Computed values

formula & space group & system & theory & magnetization M [Bohr magnetons per atom] & measured \\
\hline
orthorhombic FePtNi$_{2}$ & Pmmm & +2.4% isotropic strain within the (001) plane & AM05 & 1.10 & - \\
orthorhombic RuNbO$_{4}$ & Cmmm & - & DFT-PBEsol & 0.15 & - \\
Mn3Sn & P63/mmc & +1% biaxial strain in the (0001) plane, other dimensions held & DFT-PBE & 1.33 & - \\
Ag5CrF8 & R-3m & - & DFT (r2SCAN) & 0.21 & - \\
tetragonal Co$_{4}$Al$_{3}$Fe & P4/mmm & +3% isotropic strain within the (100) plane & DFT (r2SCAN) & 0.75 & - \\
monoclinic YFeNb$_{2}$O$_{8}$ & P2/c & - & DFT (r2SCAN) & 0.00 & - \\
rhombohedral ScBiFe$_{2}$O$_{6}$ & R3 & FM state & LAK & 0.69 & - \\
orthorhombic KCoNb$_{2}$O$_{7}$ & Pmc2$_{1}$ & - & DFT (r2SCAN) & 0.00 & - \\
cubic Sc$_{3}$TiN$_{4}$ & Pm$\bar{3}$m & keeping the YSc$_{3}$N$_{4}$ lattice & DFT-PBE & 0.00 & - \\
orthorhombic Co$_{2}$PtNi & Cmmm & - & SCAN & 1.22 & - \\
rhombohedral PtCo & R$\bar{3}$m & keeping the RuCo lattice & optB86b-vdW & 0.00 & unstrained PtCo (L1_0, P4/mmm): saturation moment per atom = 0.95 μB (sample only partially ordered, neutron diffraction) \\
tetragonal Rb$_{2}$AgFeF$_{6}$ & I4/mmm & - & PBE+U & 0.00 & - \\